Calculated properties

monoclinic ThCN in No. 12 by r2SCAN+rVV10 => formation energy -1.16 eV/atom
Na2GeO3 in Cmc21 by r2SCAN+rVV10 => formation energy -1.98 eV/atom
orthorhombic K2HfP2 in No. 72 by r2SCAN+rVV10 => formation energy -0.83 eV/atom
vulcanite CuTe in No. 59, NM calculation by r2SCAN+rVV10 => formation energy -0.07 eV/atom; vs experiment: CuTe (Pmmn): formation enthalpy -6 kcal/mol (298 K)
LiB2C2 in Pmm2 by r²SCAN => formation energy -0.08 eV/atom
cubic KCaRhH6 in No. 216 by r²SCAN => formation energy -0.53 eV/atom
tetragonal Rb4K6Tl5Cl15 in No. 123 by r2SCAN+rVV10 => formation energy -1.91 eV/atom
hexagonal YCu4Zn in No. 187 by PBE => formation energy -0.22 eV/atom
Y2CF2 in P-3m1 by r2SCAN+rVV10 => formation energy -2.74 eV/atom
rhombohedral TlIrO3 in No. 148 by vdW-DF3-opt2 => formation energy -0.85 eV/atom
monoclinic LaIBr2 in No. 11 by r2SCAN+rVV10 => formation energy -2.12 eV/atom
monoclinic KSbP2Se6 in No. 4 by r2SCAN+rVV10 => formation energy -0.44 eV/atom
rhombohedral Cs4CaF6 in No. 148 by r²SCAN => formation energy -3.23 eV/atom
orthorhombic NbSCl in No. 59 by vdW-DF3-opt2 => formation energy -1.33 eV/atom
monoclinic Li2GaAlO4 in No. 4 by r2SCAN+rVV10 => formation energy -2.62 eV/atom
trigonal ScBe2P2 in No. 164 by PBE => formation energy -0.75 eV/atom